crystal, system, theory, remark, net Rh growth per cycle at 100 °C [atoms/nm²]
"thermal ALD of Rh on Rh(100) from Rh(cod)Cp, then O3", "doses: 10 Pa for 2 s then 100 Pa for 10 s, with 5 s purges, cod: 1,5-cyclooctadiene", a mean-field microkinetic model on r2SCAN+rVV10//rev-vdW-DF2 (worse than guessing on published processes), "this model missed its lab check; the model has no sink for the precursor's carbon, so any that stays limits growth; saturation is unsure, as dense layers rebuild the surface; no growth of Rh, with solid RhO2 favoured; that may be false, as this functional puts deposition too far uphill", 0.00